Computed values

With SevenNet-l3i5 (machine-learned potential), we obtain for TiSiO4 in I-4 a bulk modulus B0 of 104 GPa. With DFT-PBEsol, we obtain for In4GaAs4Sb in I-4m2 a bulk modulus B0 of 54 GPa.